Calculated properties

According to r2SCAN meta-GGA, neutral thallium on the samarium site (TlSm) in rhombohedral SmTlS<sub>2</sub> (space group R-3m, No. 166) (28-atom cell) (remark: doubtful: the cells may be in different spin or electronic states, so their differences needn't come from the stated change) has an electronic density of states near the Fermi level (within about 0.4 eV) of 0.420 states/eV per atom and a near-E<sub>F</sub> spin polarization of 79.61 %. According to r2SCAN+SOC, orthorhombic Hf<sub>3</sub>SiC (space group Cmcm, No. 63) (remark: doubtful: it includes the strain energy of another functional's geometry) has a formation energy per atom of -0.89 eV atom⁻¹. At the r2SCAN+SOC level, a tellurium substitutional on phosphorus (TeP) in monoclinic GaAl<sub>2</sub>PSb<sub>2</sub> (space group Cm, No. 8) (1 in 6) shows a calculated width of the largest electronic gap close to E<sub>F</sub> of 0.955 eV and a calculated HOMO-LUMO gap of 0.000 eV. At the GGA-PBEsol level, neutral interstitial cobalt (Co<sub>i</sub>) in rhombohedral Ta<sub>2</sub>Co<sub>3</sub>Au<sub>2</sub> (space group R-3m, No. 166) (28-atom cell) (remark: doubtful) shows an electronic density of states near the Fermi level (within about 0.4 eV) of 0.781 states/eV per atom, a near-E<sub>F</sub> spin polarization of -0.93 %, a net magnetic moment of the simulation cell (spin only) of 0.248 Bohr magnetons and a largest on-site spin moment of 0.930 Bohr magnetons. According to RPA@r2SCAN, tetragonal AgAuIn<sub>2</sub>Sn<sub>2</sub> (space group P-4m2, No. 115) has a mixing energy relative to AgInSn and AuInSn in the F-43m structure of 6.629 meV/atom. According to r2SCAN meta-GGA, a neutral gold vacancy (VAu) in rhombohedral La<sub>2</sub>Rh<sub>3</sub>Au (space group R-3m, No. 166) (24-atom cell) has an electronic density of states near the Fermi level (within about 0.4 eV) of 0.656 states/eV per atom. At the DFT-LDA level, a thin film exposing the (001) face of calcium hexafluorotitanate (CaTiF<sub>6</sub>) (about 8 Å thick, with Br for the outermost F) shows a conduction band minimum below the vacuum level of 5.07 eV. At the HSE06 hybrid DFT level, tetragonal BaMgPt<sub>2</sub>In (space group I-4m2, No. 119) shows an incompressibility of 74 GPa.